{"compound": "α-cristobalite SiO2(101) with 4.9 F per nm², then modified (added HF: 0.6 per nm²)", "system": "recoil ejection of OH from the surface, kick along the outward normal to the group OH as a whole, which has 1 O-Si bond to the surface and whose O lies 0.61 Å below the highest atom, 1.63 nm² cell at 0 K, one trajectory after a recoil of 8.219 eV", "method": "r2SCAN molecular dynamics", "sum of the sphere-projected local magnetic moments on the OH at 5.74 fs [Bohr magnetons]": 0.00, "sum of the sphere-projected local magnetic moments on the OH at 12.31 fs [Bohr magnetons]": 0.00, "sum of the sphere-projected local magnetic moments on the OH at 20.28 fs [Bohr magnetons]": 0.00, "sum of the sphere-projected local magnetic moments on the OH at 31.49 fs [Bohr magnetons]": 0.53, "sum of the sphere-projected local magnetic moments on the OH at 47.81 fs [Bohr magnetons]": 0.68, "sum of the sphere-projected local magnetic moments on the OH at 70.31 fs [Bohr magnetons]": 0.73}
{"compound": "bond scission in HCOOH* to give HCO* and OH* on Mo(321) with a pre-existing N(CH₃)₂ adlayer of density 3.6 nm⁻²", "system": "slab area 1.11 × 10⁻¹⁴ cm² per cell", "method": "r2SCAN+rVV10//rev-vdW-DF2", "remark": "not checked against measurements", "ΔE of reaction with adsorbates at infinite separation [eV]": -1.87}
{"compound": "zinc blende GaN with Li on 4.17% of the cation sites and Si on 8.33% of the cation sites", "system": "stress-free, one quasi-random Ga42Si4Li2N48 cell", "method": "r2SCAN+rVV10", "effective CN of Ga": 3.9, "mean interatomic distance from Ga to its bonded neighbors [Å]": 1.938, "effective CN of Li": 4.0, "mean interatomic distance from Li to its bonded neighbors [Å]": 2.008, "effective CN of Si": 3.9, "mean interatomic distance from Si to its bonded neighbors [Å]": 1.773}
{"compound": "bare Si(100), with buckled dimers (p(2×2))", "system": "one impact of a neutral 50 eV Ar atom, incident at 30° from the normal, on a line that passes 0.69 Å from Si at the top and 1.27 Å from Si 1.4 Å below the top, slab at 0 K", "method": "r2SCAN molecular dynamics", "remark": "not checked against measurements; one trajectory, not a mean", "final translational energy E_f of scattered Ar [eV]": 1.05, "reflected Ar energy as a percentage of its incident energy [%]": 2.1, "off-normal exit angle of the reflected Ar projectile [°]": 25, "angle through which the reflected Ar projectile is deflected from its original direction [°]": 130}
{"compound": "InAs(001)-β2(2×4), clean", "system": "reaction Zn(CH3)2(g) → ZnCH3* + CH3* (dissociative adsorption; ZnCH3 goes to the As atom and CH3 to the In atom) at a threefold atom at the trench's edge and the dimer atom that it bears (bare In and bare As), slab model with a 2.96 nm² lateral cell", "method": "r2SCAN+rVV10", "Zn-As bond length of the newly formed bond in the product [Å]": 2.33, "C-In bond length of the newly formed bond in the product [Å]": 2.17}
{"compound": "amorphous Ga-Zn oxide (Ga:Zn = 2:1)", "system": "H atom (neighbours Ga at 1.69 Å (which has 3 O), Ga at 1.74 Å (3 O); nearest O at 2.60 and 2.63 Å) at an O vacancy holding one H (charge 0; as H on metal; the missing O was bonded to 2 Ga and 1 Zn; nearest metals Ga at 1.8 Å, Ga at 1.8 Å, Zn at 2.2 Å, Ga at 3.0 Å and Zn at 3.1 Å)", "method": "HSE06 on r2SCAN geometries", "remark": "a learned potential made the glass; this form is never the stable one in HSE06", "site-projected s spin magnetisation (PAW sphere) [electrons]": 0.000}
{"compound": "surface reaction PH₃* → PH₂* + H* over η2-CuAl(001) (Al/Cu termination, b < c < a setting)", "method": "harmonic transition-state theory on rev-vdW-DF2", "remark": "this method missed its lab check on barriers", "log10 kf(200 °C) in s⁻¹": 8.0, "log10 kf(300 °C) in s⁻¹": 8.8, "log10 kf(400 °C) in s⁻¹": 9.3, "log10 of the reverse rate coefficient in s⁻¹ per surface site at 300 °C, for unit coverages of the reacting species": 2.4, "reactive sticking coefficient at 300 °C (log10)": -1.0}
{"compound": "gas-phase insertion pathway from MoOCl₃ + SiF₂ to MoO(SiClF₂)Cl₂", "method": "ωB97M-V//ωB97X-D3(BJ)", "remark": "this method missed its lab check on activation energies", "H(TS) − H(separated reactants) at 298 K, doublet path, step 2 of 2 [kJ mol⁻¹]": -105.5}
{"compound": "H-terminated Ge(100)-(2×1) (one H per dimer atom)", "system": "O atom (in HO3Ru; bonded to Ru) of reacted RuO4 (split into GeHO3Ru (with GeH from the slab, on Ge) and O (on Ge)), adsorption density 0.78 nm⁻²", "method": "HSE06 ΔSCF on r2SCAN+rVV10 geometries", "remark": "not checked against measurements; other products may be lower; less sure, as electrons probably drifted into a level that the hole pulls down", "O 1s core-electron binding energy shift (ΔCEBE) relative to O bound to Ru in an isolated RuO₄ molecule [eV]": -4.28}
{"compound": "vanadium mononitride", "space_group": "P6̄m2", "system": "substitutional Cd on the N site (Cd_{N}), rich limits from the elemental reference phases or the onset of spontaneous vacancy formation, neglecting secondary compound phases", "method": "PBEsol on r2SCAN geometries", "remark": "not checked against measurements; a structure wasn't relaxed in its final electronic state", "Cd impurity formation energy in the V-rich limit, referenced to bulk Cd [eV]": 10.50, "Cd impurity formation energy in the N-rich limit, referenced to bulk Cd [eV]": 13.26}
{"compound": "amorphous SiO₂ film on a monolayer of MoS₂", "system": "Mo atom (bonded to 5 S at 2.35 to 2.39 Å; 2.3 Å from the defect's centre; 3.0 Å into the monolayer MoS2 from the other interface) at an S vacancy (charge 0; 1.5 Å into the monolayer MoS2 from the interface) in a stack", "method": "PBEsol ΔSCF on HSE06+D3(BJ) geometries", "remark": "atoms' shifts narrowly missed their lab check; one small model of the interface; includes a wider rearrangement of the stack; atoms move off their sites", "Mo 3d core-level shift relative to the same atom in the defect-free structure [eV]": -0.12, "initial-state component of the Mo 3d CLS vs. the same atom in the defect-free cell [eV]": -0.04, "screening part of the defect-induced Mo 3d core-level shift (same atom, with vs. without the defect) [eV]": -0.08}
{"compound": "Ga–N bond cleavage in GaF₂(H₂O)-NHGa(OH)₂(H₂O) (a cluster model of GaN) by OH⁻ in aqueous solution", "system": "microsolvated by 3 additional H2O, c(etchant) = 1 mol/L, bond hydrolysis", "method": "LC-ωPBE-D3(BJ)/SMD//B3LYP-D4", "remark": "this method missed its lab check; the metal has fewer neighbors than in many solids, so may react far more easily than its film; the metal may hold too few waters; ωB97M-V's barriers on metals are below measured ones; forms with a further bridge, which can be much lower, were left out", "overall free-energy barrier ΔG‡ (25 °C, largest climb from the reactants or any earlier minimum) [kJ mol⁻¹]": 53.0, "log10 of the Eyring rate constant per bond (s⁻¹) at 25 °C and 1 M etchant": 3.5}
{"compound": "β-Si₃N₄(0001) with respective NH₂ and NH surface densities of 6.0 and 6.0 nm⁻²", "system": "reaction N-GaMe2* + N2H4 → N-GaMe(NHNH2)* + CH4 (co-reactant's ligand exchange; following N-H* + GaMe3 → N-GaMe2* + CH4; the grafted Ga is bonded to one N and one NH2 of the surface), simulation box cross-sectional area: 1.50 nm2", "method": "HSE06-D3(BJ)//r2SCAN+rVV10", "theoretical HOMO–LUMO gap of the thin slab before reaction (including surface states) [eV]": 4.36, "vacuum-referenced highest occupied level of the unreacted slab [eV]": -5.21, "slab LUMO energy relative to vacuum before the reaction step [eV]": -0.85, "theoretical thin-slab Eg including surface states after reaction and desorption of any gaseous byproduct [eV]": 4.01, "top of the slab's occupied states referenced to vacuum after the step once any gaseous product has left [eV]": -4.84, "post-reaction slab LUMO (vs. vacuum, any volatile product removed) [eV]": -0.83}
{"compound": "Al(C₂H₅)₃ on the Al/Co-terminated (110) surface of CoAl at an initial PF₃ coverage of 2.2 nm⁻²", "system": "slab area 0.91 × 10⁻¹⁴ cm² per cell", "method": "rev-vdW-DF2", "remark": "this method missed its lab check on clean surfaces; an adsorbed state may be short-lived; it may split as it lands", "Ead (negative = bound) [eV]": -1.26, "ΔE_ads relative to the clean surface (positive = weaker adsorption) [eV]": 0.44}
{"compound": "zirconium disilicide", "space_group": "Cmcm", "system": "vacancy-assisted Au migration, on Zr's site, paired with a Zr vacancy, axes c < a < b", "method": "PBEsol on r2SCAN geometries", "remark": "the same calculation in r2SCAN missed its lab check", "Q at fixed vacancy concentration [eV]": 3.59}
{"compound": "one Sb adatom at the A step of Zn(0001), the step with a square microfacet", "method": "transition-state theory on RPBE with r2SCAN+rVV10's prefactor", "remark": "the same calculation in r2SCAN+rVV10 missed its lab check on barriers", "interlayer mass-transport rate per path, exchange mechanism, downward, at 25 °C [s⁻¹]": 8.4e+10}
{"compound": "TiO₂ in the rutile structure with 4 Sb in place of Ti and 1 vacant Ti site for every 16 formula units", "system": "most stable configuration found, fully relaxed, C2/m symmetry, ideal rutile axes, a ≤ b", "method": "PBEsol", "remark": "the same calculation in r2SCAN+rVV10 missed its lab check; the rutile cell can't hold a distortion that may lower it; undoped rutile TiO2 comes out much too soft", "a-axis soft-mode frequency [cm^-1]": 30, "frequency of the soft mode polarized along b [cm^-1]": 30, "soft-mode frequency along the c axis [cm^-1]": 109, "ratio of the soft-mode dielectric strength to the ionic permittivity along a": 0.86, "ratio of the soft-mode dielectric strength to the ionic permittivity along b": 0.86, "ratio of the soft-mode dielectric strength to the ionic permittivity along c": 0.39}
{"compound": "cubic zinc(II) sulfide", "system": "substitutional Ni on the Zn site (Ni_{Zn}), energetically preferred configuration in each charge state", "method": "HSE06", "remark": "not checked against measurements", "ε(0/-1) − E_VBM at ΔV/V = -1.5% (hydrostatic) [eV]": 2.326, "ε(0/-1) − E_VBM at ΔV/V = +1.5% (hydrostatic) [eV]": 2.362, "Ev-referenced 0/-1 charge-state transition energy at -2% biaxial strain in the (001) plane, most favourable orientation [eV]": 2.269, "Ev-referenced 0/-1 charge-state transition energy at +2% biaxial strain in the (001) plane, most favourable orientation [eV]": 2.257, "ε(0/-1) − E_VBM for the lowest-energy orientation under [110] uniaxial stress at -1% strain [eV]": 2.299, "ε(0/-1) − E_VBM for the lowest-energy orientation under [110] uniaxial stress at +1% strain [eV]": 2.335}
{"compound": "fluorinated α-Al₂O₃ (0001) surface with 15.3 bridging F/nm², after uptake of 4.4 HF/nm²", "system": "removal of one surface atom as H2O(g), periodic surface cell, 1.37 nm² in area", "method": "r2SCAN+rVV10", "remark": "not checked against measurements; a rebuilt layer, which a real surface needn't reach; an upper bound", "energy cost of removal at the easiest site found, with any ligands abstracted from the surface [eV]": 1.66}
{"compound": "zinc-blende SiGe", "space_group": "F-43m", "system": "B on Ge's site next to interstitial F, an ordered alloy, charge -1, spin 1/2, about Cs symmetry, nucleus: B with 4 Si at 2.02 to 2.09 Å, part of the defect, 4.92 Å from the atom with the most spin", "method": "HSE06", "remark": "this charge is never the stable one; probably depends on the cell's size; in a test radical the isotropic part was over 25% off the all-electron value", "principal ¹¹B hyperfine coupling constant of smallest magnitude [MHz]": 0.25, "boron-11 HFC principal value (second largest in magnitude) [MHz]": -0.29, "¹¹B hyperfine tensor eigenvalue of largest magnitude [MHz]": -0.29, "part of the ¹¹B hyperfine constant a_iso due to core-electron spin polarization [MHz]": -0.06}
{"compound": "interstitial molecular O₂ in low-density amorphous InGaZnO₄ (ρ = 4.75 g/cm³)", "system": "mean over sites beside voids", "method": "r²SCAN", "remark": "a learned potential made the glass; not checked against measurements, and a related check on crystals missed", "effective correlation energy U [eV]": 0.47}
{"compound": "H₂O* dissociation to OH* + H* at the (100) surface of iridium", "method": "harmonic transition-state theory on optB88-vdW//rev-vdW-DF2", "remark": "the same calculation in rev-vdW-DF2 missed its lab check on barriers", "log10 kf(200 °C) in s⁻¹": 6.0, "log10 kf(300 °C) in s⁻¹": 7.0, "log10 kf(400 °C) in s⁻¹": 7.7, "log10 of the reverse rate coefficient in s⁻¹ per surface site at 300 °C, for unit coverages of the reacting species": 3.8, "reactive sticking coefficient at 300 °C (log10)": -3.4}
{"compound": "tantalum disilicide", "space_group": "P6₂22", "system": "Nb in an interstitial position (Nbᵢ)", "method": "RPBE on r2SCAN geometries", "remark": "not checked against measurements", "E_sol(Nb) vs. bulk Nb [eV]": 5.14}
{"compound": "wurtzite gallium(III) nitride", "system": "substitutional Be on the Ga site (Be_{Ga}), charge 0, spin 1/2, about C3v symmetry, nucleus: N with 1 Be at 1.71 Å and 3 Ga at 1.95 to 1.97 Å, 3.31 Å from the atom with the most spin, mean of 3 alike", "method": "PBEsol on HSE06 geometries", "¹⁴N Fermi contact hyperfine constant [MHz]": 0.87, "dipolar hyperfine coupling T of ¹⁴N (A∥ = A_iso + 2T) [MHz]": 1.39, "CQ(¹⁴N) [MHz]": -0.96, "Voronoi spin population of the atom [electrons]": 0.025}